Calculated properties

Compound, Space group, Theory, Remark, Formation energy from the elements [eV atom⁻¹]
Ga8PAs6Sb, Cm, r2SCAN+SOC, doubtful: it includes the strain energy of another functional's geometry, -0.42